Computed values

Compound & Symmetry & Functional & Result \\
\hline
CdGa$_2$I$_2$Br$_2$ & C2/m & r²SCAN+rVV10 & hole density of states mass 2.6 m_e; effective density of valence states at 300 K 1.1e+20 per cm³; distance to the next valence band 0.06 eV \\
Mn2PdO6 & C2/m & r²SCAN+U+rVV10 & hole density of states mass 3.5 m_e; effective density of valence states at 300 K 1.7e+20 per cm³; distance to the next valence band of its spin 0.10 eV \\
ScInTe3 & Cmc21 & r²SCAN+rVV10 & hole density of states mass 0.63 m_e; effective density of valence states at 300 K 1.2e+19 per cm³; distance to the next valence band 0.01 eV \\
(H$_3$O)Nd(SO$_4$)$_2$ & P2$_1$/c & r²SCAN+rVV10 & hole density of states mass 14 m_e; effective density of valence states at 300 K 1.3e+21 per cm³; distance to the next valence band 0.00 eV \\
AgFe$_2$Br$_6$Cl$_2$ & P-1 & r²SCAN+U+rVV10 & hole density of states mass 3.8 m_e; effective density of valence states at 300 K 1.8e+20 per cm³; distance to the next valence band of its spin 0.12 eV \\
InGaS$_3$ & P1 & r²SCAN+rVV10 & hole density of states mass 5.4 m_e; effective density of valence states at 300 K 3.1e+20 per cm³; distance to the next valence band 0.02 eV \\
SnGeSe$_2$ & Pmn2$_1$ & r²SCAN+rVV10 & hole density of states mass 0.65 m_e; effective density of valence states at 300 K 1.3e+19 per cm³; distance to the next valence band 0.34 eV \\
TiSn$_6$F$_{16}$ & C2/c & r²SCAN+rVV10 & hole density of states mass 5.4 m_e; effective density of valence states at 300 K 3.2e+20 per cm³; distance to the next valence band 0.00 eV \\
silver fluorosulfate (AgSO$_3$F) & C2/m & r²SCAN+rVV10 & hole density of states mass 7.2 m_e; effective density of valence states at 300 K 4.8e+20 per cm³; distance to the next valence band 0.00 eV \\
zirconium diiodide (ZrI$_2$) & Pmn2$_1$ & r²SCAN+rVV10 & hole density of states mass 1.3 m_e; effective density of valence states at 300 K 3.7e+19 per cm³; distance to the next valence band 0.20 eV \\
C$_{11}$H$_{11}$NO$_5$Zn & P-1 & r²SCAN+rVV10 & hole density of states mass 12 m_e; effective density of valence states at 300 K 1.1e+21 per cm³; distance to the next valence band 0.00 eV \\
thallium(I) oxalate (Tl$_2$C$_2$O$_4$) & P2$_1$/c & r²SCAN & hole density of states mass 3.5 m_e; effective density of valence states at 300 K 1.7e+20 per cm³; distance to the next valence band 0.05 eV \\
Ti$_2$PS$_{10}$ & P2$_1$2$_1$2 & r²SCAN+rVV10 & hole density of states mass 6.5 m_e; effective density of valence states at 300 K 4.2e+20 per cm³; distance to the next valence band 0.00 eV \\
KHSO5·H2O & C2/c & r²SCAN+rVV10 & hole density of states mass 16 m_e; effective density of valence states at 300 K 1.6e+21 per cm³; distance to the next valence band 0.00 eV \\
TbBiI$_6$ & C2 & r²SCAN+rVV10 & hole density of states mass 4.5 m_e; effective density of valence states at 300 K 2.4e+20 per cm³; distance to the next valence band 0.02 eV \\
CmPSe$_4$ & P-1 & r²SCAN+rVV10 & hole density of states mass 3.4 m_e; effective density of valence states at 300 K 1.6e+20 per cm³; distance to the next valence band of its spin 0.08 eV \\
RbHg$_3$Br$_7$ & C2/m & r²SCAN+rVV10 & hole density of states mass 4.2 m_e; effective density of valence states at 300 K 2.1e+20 per cm³; distance to the next valence band 0.06 eV \\
PbThF$_6$ & P2/c & r²SCAN+rVV10 & hole density of states mass 2.1 m_e; effective density of valence states at 300 K 7.7e+19 per cm³; distance to the next valence band 0.16 eV \\
Sn2OF2 & C2/m & r²SCAN+rVV10 & hole density of states mass 2.4 m_e; effective density of valence states at 300 K 9.4e+19 per cm³; distance to the next valence band 0.33 eV \\
CuCd$_3$Br$_8$ & C2/m & r²SCAN+rVV10 & hole density of states mass 3.1 m_e; effective density of valence states at 300 K 1.4e+20 per cm³; distance to the next valence band of its spin 0.04 eV \\
Hg2MnCl6 & C2/m & r²SCAN+U+rVV10 & hole density of states mass 5.2 m_e; effective density of valence states at 300 K 2.9e+20 per cm³; distance to the next valence band of its spin 0.06 eV \\
Pd(AsF$_6$)Br & P1 & r²SCAN+rVV10 & hole density of states mass 11 m_e; effective density of valence states at 300 K 8.6e+20 per cm³; distance to the next valence band 0.28 eV \\
GaAlS$_3$ & C2/m & r²SCAN+rVV10 & hole density of states mass 7.4 m_e; effective density of valence states at 300 K 5.1e+20 per cm³; distance to the next valence band 0.50 eV \\
C$_{14}$H$_{11}$O$_4$Rb & C2/c & r²SCAN+rVV10 & hole density of states mass 3.4 m_e; effective density of valence states at 300 K 1.6e+20 per cm³; distance to the next valence band 0.00 eV \\